Calculated properties

ordered In0.25Ga0.25Al0.5N in I-42m, -1.2% isotropic strain within the (001) plane / r²SCAN / a-axis length: 4.510 Å / unit-cell edge length c: 9.190 Å / crystallographic density D_x: 5.232 g cm⁻³ / mean nearest-neighbor separation: 1.936 Å / shortest Al nearest-neighbour distance: 1.902 Å / maximum distance from Al to its first-shell neighbors: 1.902 Å
Sr5MgS6 in C2/m / HSE06 / a-axis length: 7.243 Å / unit-cell edge length b: 12.55 Å / unit-cell edge length c: 7.233 Å / crystallographic density D_x: 3.507 g cm⁻³ / mean nearest-neighbor separation: 2.866 Å / conventional unit cell angle β: 109.5 degrees
Zr2ZnAl in I4/mmm / r²SCAN / a-axis length: 4.335 Å / unit-cell edge length c: 8.001 Å / crystallographic density D_x: 6.069 g cm⁻³ / mean nearest-neighbor separation: 2.950 Å
ordered Ga0.2Al0.8N in I-4, pressure: 10 GPa / r²SCAN / a-axis length: 6.845 Å / unit-cell edge length c: 4.332 Å / crystallographic density D_x: 4.052 g cm⁻³ / mean nearest-neighbor separation: 1.868 Å / shortest N nearest-neighbour distance: 1.860 Å / maximum distance from N to its first-shell neighbors: 1.928 Å
hexagonal Pd2Ge, -3% isotropic strain within the (0001) plane / r²SCAN / a-axis length: 6.474 Å / unit-cell edge length c: 3.690 Å / crystallographic density D_x: 10.62 g cm⁻³ / mean nearest-neighbor separation: 2.485 Å / shortest Pd nearest-neighbour distance: 2.425 Å / maximum distance from Pd to its first-shell neighbors: 2.924 Å [lab value: unstrained Pd2Ge (Fe2P type, P-62m): a = 6.712, c = 3.408 Å, density 10.69 g/cm³ (X-ray density)]
zinc blende magnesium telluride / r²SCAN / a-axis length: 6.465 Å / crystallographic density D_x: 3.733 g cm⁻³ / mean nearest-neighbor separation: 2.800 Å / average distance from Te to its 4 nearest neighbors: 2.800 Å [lab value: a = 6.42 Å (zincblende); MgTe (wurtzite, P63mc): density 3.86 g/cm³ (calculated density)]
TaPd2 in Cmcm, -0.8% biaxial strain in the (001) plane / GGA-PBEsol / a-axis length: 8.292 Å / unit-cell edge length b: 4.693 Å / unit-cell edge length c: 4.743 Å / crystallographic density D_x: 14.17 g cm⁻³ / mean nearest-neighbor separation: 2.709 Å / shortest Ta nearest-neighbour distance: 2.709 Å
Co3Cu in I4/mmm / r²SCAN / a-axis length: 3.535 Å / unit-cell edge length c: 7.063 Å / crystallographic density D_x: 9.045 g cm⁻³ / mean nearest-neighbor separation: 2.498 Å
AgHS in Aem2 / r²SCAN+D3(BJ) / a-axis length: 4.815 Å / unit-cell edge length c: 6.075 Å / crystallographic density D_x: 4.309 g cm⁻³ / mean nearest-neighbor separation: 1.695 Å
CaTi2O5 in C2 / r²SCAN / a-axis length: 16.88 Å / unit-cell edge length b: 3.794 Å / unit-cell edge length c: 9.048 Å / crystallographic density D_x: 3.779 g cm⁻³ / mean nearest-neighbor separation: 1.909 Å / conventional unit cell angle β: 100.9 degrees
LuH2S2Cl in P21/m / r²SCAN / a-axis length: 7.462 Å / unit-cell edge length b: 3.777 Å / unit-cell edge length c: 7.920 Å / crystallographic density D_x: 4.219 g cm⁻³ / mean nearest-neighbor separation: 1.803 Å / conventional unit cell angle β: 102.8 degrees
BaCaAs2 in P-6m2 / HSE06 / a-axis length: 4.779 Å / unit-cell edge length c: 6.372 Å / crystallographic density D_x: 4.312 g cm⁻³ / mean nearest-neighbor separation: 2.862 Å / average distance from Ba to its 6 nearest neighbors: 3.363 Å
BeCN2 in I-42d, pressure: 6 GPa / r²SCAN / a-axis length: 7.474 Å / unit-cell edge length c: 5.079 Å / crystallographic density D_x: 2.296 g cm⁻³ / mean nearest-neighbor separation: 1.336 Å / shortest C nearest-neighbour distance: 1.218 Å / maximum distance from C to its first-shell neighbors: 1.218 Å
MoRu4Co in R3, +0.8% biaxial strain in the (0001) plane / r²SCAN / a-axis length: 4.697 Å / unit-cell edge length c: 12.66 Å / crystallographic density D_x: 11.51 g cm⁻³ / mean nearest-neighbor separation: 2.601 Å / shortest Co nearest-neighbour distance: 2.595 Å / maximum distance from Co to its first-shell neighbors: 2.713 Å
BaHgSe2 in Amm2, uniaxial [100] strain of +1% / r²SCAN / a-axis length: 4.444 Å / unit-cell edge length b: 11.66 Å / unit-cell edge length c: 9.886 Å / crystallographic density D_x: 6.428 g cm⁻³ / mean nearest-neighbor separation: 2.743 Å / shortest Se nearest-neighbour distance: 2.482 Å
ordered Zn0.25Hg0.75Te in R3m / r²SCAN / a-axis length: 4.565 Å / unit-cell edge length c: 44.85 Å / crystallographic density D_x: 7.247 g cm⁻³ / mean nearest-neighbor separation: 2.770 Å